Crystal  Symmetry  System  Theory  Result  experiment
GeNi2Pt2Si  P4mm  -  PBEsol+SOC  density of electronic states g(E) within roughly 0.2 eV on either side of the Fermi level 0.135 states/eV per atom  -
δ-Al3Pd2  -  -  HISS  density of electronic states g(E) within roughly 0.2 eV on either side of the Fermi level 0.197 states/eV per atom  -
Co4HfRh  F-43m  -  OFR2  density of electronic states g(E) within roughly 0.2 eV on either side of the Fermi level 1.145 states/eV per atom; electron spin polarization in an energy window around E_F -68.25 %; max. atomic spin moment m_s 1.590 Bohr magnetons  -
In2RhZn  P4/mmm  -  DFT (r2SCAN)  density of electronic states g(E) within roughly 0.2 eV on either side of the Fermi level 0.327 states/eV per atom; ⟨v_F⟩ 7.249 10⁵ m/s; Drude plasma energy ħω_p averaged over directions 5.687 eV; free-carrier plasma energy in the ab plane 5.966 eV; unscreened plasma frequency along c 5.083 eV; orientationally averaged ρλ figure of merit 13.35 10⁻¹⁶ Ω m²  -
N3Nb5Ti  Cm  -  hybrid DFT (HSE06)  density of electronic states g(E) within roughly 0.2 eV on either side of the Fermi level 0.262 states/eV per atom  -
CuAl2-type CuIn2  I4/mcm  under +4.5% shear between [001] and [100]  MS-B86bl  density of electronic states g(E) within roughly 0.2 eV on either side of the Fermi level 0.357 states/eV per atom; strain-induced change in total energy 2.146 meV/atom; shear stress τ 1.095 GPa  -
Nb2TaTi  F-43m  keeping the TiTaW2 lattice  hybrid DFT (HSE06)  density of electronic states g(E) within roughly 0.2 eV on either side of the Fermi level 1.313 states/eV per atom; ⟨v_F⟩ 5.307 10⁵ m/s  -
CGe5Sn2  R3m  -  DFT (PBEsol)  density of electronic states g(E) within roughly 0.2 eV on either side of the Fermi level 0.257 states/eV per atom; elastic stiffness coefficient c11 93.07 GPa; elastic stiffness coefficient c12 33.99 GPa; elastic stiffness coefficient c13 11.49 GPa; elastic stiffness coefficient c33 61.91 GPa; elastic stiffness coefficient c44 -1.84 GPa  -
CoPt3  Pm-3m  +3% biaxial strain in the (001) plane, other dimensions held  DFT (PBEsol)  density of electronic states g(E) within roughly 0.2 eV on either side of the Fermi level 1.490 states/eV per atom; ⟨v_F⟩ 2.929 10⁵ m/s; electron spin polarization in an energy window around E_F -43.41 %; max. atomic spin moment m_s 2.053 Bohr magnetons; strain-induced change in total energy 41.63 meV/atom; average in-plane stress (tensile positive) 14.55 GPa  unstrained CoPt3 (Cu3Au type, Pm-3m): ordered moment = 1.64 μB (for Co, atomically ordered)
LaHgSbO  P4/nmm  -  SCAN+rVV10  density of electronic states g(E) within roughly 0.2 eV on either side of the Fermi level 0.092 states/eV per atom  -
AuInNiPd  Pmmm  -3% (001) biaxial strain  DFT (PBEsol)  density of electronic states g(E) within roughly 0.2 eV on either side of the Fermi level 0.289 states/eV per atom; strain-induced change in total energy 21.89 meV/atom; average in-plane stress (tensile positive) -8.152 GPa  -
Ag3Cu2La  P6/mmm  -  BLYP  density of electronic states g(E) within roughly 0.2 eV on either side of the Fermi level 0.716 states/eV per atom  -
Rh2Sb  Fm-3m  -  hybrid DFT (HSE06)  density of electronic states g(E) within roughly 0.2 eV on either side of the Fermi level 0.325 states/eV per atom; ⟨v_F⟩ 9.138 10⁵ m/s  -
VSe2  R3m  at 2 GPa  rVV10  density of electronic states g(E) within roughly 0.2 eV on either side of the Fermi level 0.434 states/eV per atom; ⟨v_F⟩ 1.815 10⁵ m/s; electron spin polarization in an energy window around E_F -63.28 %; max. atomic spin moment m_s 0.874 Bohr magnetons  -
AlCuNbNi  F-43m  -  DFT (PBEsol)  density of electronic states g(E) within roughly 0.2 eV on either side of the Fermi level 0.582 states/eV per atom; ⟨v_F⟩ 3.803 10⁵ m/s; modulus of rigidity (Hill average) 54.72 GPa; VRH-averaged elastic modulus E 149.3 GPa; elastic stiffness coefficient c11 218.9 GPa; elastic stiffness coefficient c12 166.5 GPa  -
CdPdRhSc  F-43m  keeping the ScRhNiCd lattice  DFT (LDA)  density of electronic states g(E) within roughly 0.2 eV on either side of the Fermi level 0.516 states/eV per atom; ⟨v_F⟩ 3.772 10⁵ m/s  -